DFT results

* hydroxylated monoclinic HfO2(-111), with 2.3 terminal OH and 2.3 bridging OH per nm², I atom (in HHfI2O; bonded to Hf) of the adsorbed product of the step O-HfI3* + H2O → O-HfI2(OH)* + HI (earlier: HfI4 binds at O-H and loses I as HI), coverage 0.76 per nm²: r²SCAN ΔSCF on r²SCAN+rVV10 geometries (remark: its lab check passed, but had no case like this; the product may have lower forms) binding energy Eb of the iodine 3d5/2 level with respect to the vacuum level of the surface without adsorbates (calibrated to one measured line) 624.36 eV